First-principles data

compound & symmetry & case & theory & result \\
\hline
LiGeSeS & P2_1/c & - & r2SCAN+D4 & crystallographic density Dx 3.42 g cm⁻³; E_hull (compound itself excluded from the hull) 54 meV atom⁻¹ \\
MnV2Se3 & P63/mmc & - & r2SCAN & crystallographic density Dx 5.74 g cm⁻³; E_hull (compound itself excluded from the hull) 12 meV atom⁻¹; energy of cohesion 4.37 eV per atom \\
LuTi7N8 & Fm-3m & (100)-oriented surface & r2SCAN & γ_surf 1.38 J m-2 \\
Bi2ZnO4 & Pnma & - & HSE06 & calculated energy gap 3.22 eV \\